Calculated properties

crystal; symmetry; system; functional; remark; result
CsSbCl6; R-3; (0001)-plane biaxial strain: -1.2%; r2SCAN+D3(BJ)-ATM; -; "lowest optical phonon at the zone centre (negative if imaginary) 51.42 cm⁻¹; mean electronic relative permittivity 3.043; long-wavelength refractive index (mean over directions) 1.744; birefringence (extraordinary less ordinary index) 0.017"
TiSnPtS6; R3; -2.4% biaxial strain in the (0001) plane; SevenNet-0+D3(BJ) (machine-learned potential); doubtful: it relaxed to a cell whose proportions differ from the given one's by over 8%; lowest optical phonon at the zone centre (negative if imaginary) 55.71 cm⁻¹